First-principles data

| Compound | Case | Method | Remark | Result |
|---|---|---|---|---|
| t-HfO2 (101) slab in vacuum (P42/nmc, 6 cation layers) | indexed on a 3.6 × 3.6 × 5.2 Å cell, bare, doped with 1 N for O and 1 F for O per 45 Å² cell, dopants in the second cation layer | r2SCAN+rVV10 | not checked against measurements; includes the doped film's leaving its phase; the k-mesh can miss a band edge | ionization energy (IE) on the side nearer the dopant atoms 4.86 eV; ionization energy at the surface far from the dopants 7.25 eV; electron affinity of the surface near the dopants 2.16 eV; EEA at the face opposite the dopant side 4.55 eV; calculated band-gap energy (counting any surface states) 2.70 eV |
| m-ZrO2 (001) slab in vacuum (P21/c, 6 cation layers) | with 2 × (O added as a peroxide) on each face per 27 Å² cell | one-shot HSE06 on r2SCAN+rVV10 orbitals and geometries | not checked against measurements; the k-mesh can miss a band edge | ionisation potential averaged over the two faces 8.50 eV; χ (mean of both faces) 4.01 eV; calculated band-gap energy (counting any surface states) 4.49 eV |
| unsupported 5-cation-layer (111) slab cleaved from ferroelectric o-Hf0.5Zr0.5O2 (Pca21) | polar axis c, Hf and Zr in alternate planes, in-plane lattice relaxed, with areas as cut, bare | one-shot HSE06 on r2SCAN+rVV10 orbitals and geometries | not checked against measurements; the k-mesh can miss a band edge | ionisation energy EI on the P+ side 5.97 eV; ionisation energy at the polarisation's negative face 8.07 eV; electron affinity of the positive polar surface 2.00 eV; EA of the negatively polarized surface 4.10 eV; calculated band-gap energy (counting any surface states) 3.98 eV |